BaRhCu<sub>2</sub> in R-3m, (11-20) facet, 8.5 Å film by rev-vdW-DF2 -> DOS near E<sub>F</sub> (about ±0.2 eV) 0.560 states/eV per atom
PuSb (plutonium antimonide) in Fm-3m, (001) facet, 12.3 Å film by r²SCAN -> DOS near E<sub>F</sub> (about ±0.2 eV) 1.390 states/eV per atom, spin polarization near the Fermi level 96.79 %, maximum local spin moment 5.115 Bohr magnetons
HfZr<sub>2</sub>C<sub>3</sub> in I4/mmm, (001) facet, 13.9 Å film by MS-PBEl -> DOS near E<sub>F</sub> (about ±0.2 eV) 0.125 states/eV per atom
Mg<sub>2</sub>ZrIr<sub>3</sub> in Cmmm, (010) facet, 6.7 Å film by GGA-PBEsol (remark: doubtful) -> DOS near E<sub>F</sub> (about ±0.2 eV) 0.745 states/eV per atom
LiNi<sub>2</sub>Si in Fm-3m, (110) facet, 9.7 Å film by HISS -> DOS near E<sub>F</sub> (about ±0.2 eV) 0.388 states/eV per atom
HfB (hafnium monoboride) in Cmcm, (001) facet, 11.2 Å film by HSE -> DOS near E<sub>F</sub> (about ±0.2 eV) 0.392 states/eV per atom
Fe<sub>2</sub>Co<sub>2</sub>Ge, thin film exposing the (0001) face, about 12 Å thick (on the ordered crystal's own axes) by GGA-PBEsol -> DOS near E<sub>F</sub> (about ±0.2 eV) 0.627 states/eV per atom, spin polarization near the Fermi level -16.21 %, maximum local spin moment 2.880 Bohr magnetons
YAgAl<sub>4</sub>Ge<sub>2</sub> in R-3m, (11-20) facet, 4.2 Å film by HISS -> DOS near E<sub>F</sub> (about ±0.2 eV) 0.416 states/eV per atom
Mg<sub>2</sub>Pd<sub>3</sub>As<sub>2</sub> in C2/m, (010) facet, 9.2 Å film by DFT-LDA -> DOS near E<sub>F</sub> (about ±0.2 eV) 0.452 states/eV per atom
Ta<sub>3</sub>VW<sub>2</sub> in P4/mmm, (110) facet, 9.0 Å film by SOGGA -> DOS near E<sub>F</sub> (about ±0.2 eV) 1.085 states/eV per atom
ordered Hf<sub>0.2</sub>Ti<sub>0.8</sub>C in I4/mmm, (110) facet, 4.4 Å film by r²SCAN (remark: doubtful) -> DOS near E<sub>F</sub> (about ±0.2 eV) 0.136 states/eV per atom
FeAl (iron monoaluminide) in Imma, (001) facet, 12.3 Å film by r²SCAN -> DOS near E<sub>F</sub> (about ±0.2 eV) 0.511 states/eV per atom, spin polarization near the Fermi level -32.93 %, maximum local spin moment 2.765 Bohr magnetons
Co3PdNi2 in P4/mmm, (110) surface, 7.1 Å film by GGA-PBEsol -> DOS near E<sub>F</sub> (about ±0.2 eV) 1.379 states/eV per atom, spin polarization near the Fermi level -78.85 %, maximum local spin moment 1.978 Bohr magnetons
MoCo<sub>8</sub> in I4/mmm, (001) facet, 7.0 Å film by rev-vdW-DF2 (remark: doubtful) -> DOS near E<sub>F</sub> (about ±0.2 eV) 1.357 states/eV per atom, spin polarization near the Fermi level -57.98 %, maximum local spin moment 1.554 Bohr magnetons
Co<sub>2</sub>NiGa<sub>3</sub> in P4/mmm, (110) facet, 7.9 Å film by HISS -> DOS near E<sub>F</sub> (about ±0.2 eV) 0.178 states/eV per atom, spin polarization near the Fermi level 28.77 %, maximum local spin moment 1.889 Bohr magnetons
L21 Zr<sub>2</sub>TiAl, (110) facet, 9.5 Å film by r²SCAN -> DOS near E<sub>F</sub> (about ±0.2 eV) 0.603 states/eV per atom, spin polarization near the Fermi level -5.02 %, maximum local spin moment 1.567 Bohr magnetons